Ti$_6$VSb$_2$ in P$\bar{6}$2m, Sn-for-Sb substitution, 1 in 6 / SCAN+rVV10 / substitution energy 0.41 eV
Mn5Si3-type Ti$_5$Si$_3$, Sn-for-Si substitution, 1 in 12 / MS-B86bl (remark: doubtful: it includes the strain energy of another functional's geometry) / substitution energy 1.24 eV
CaC$_2$-III, Si-for-C substitution (4-fold site), 1 in 48 / r2SCAN+SOC (remark: doubtful: it includes the strain energy of another functional's geometry) / substitution energy 2.55 eV
MgSiO$_3$ post-perovskite, In-for-Si substitution, 1 in 12 / DFT-PBEsol / substitution energy 6.54 eV
Sc9ZrAl2 in P4/mmm, Sn substituting for Al, 1 in 4 / DFT-PBEsol / substitution energy -0.93 eV
Ga$_8$TeSe$_3$S$_4$ in P1, Br-for-Se substitution (site 2 of 3), 1 in 6 / r2SCAN+D3(BJ) / substitution energy 1.13 eV
Ca3AuAl3Ge2 in P31m, Tl substituting for Al, 1 in 9 / DFT-HSE06 / substitution energy 0.67 eV
Cs$_2$SnCl$_4$Br$_2$ in I4/mmm, Te-for-Cl substitution, 1 in 16 / DFT-PBEsol / substitution energy 2.84 eV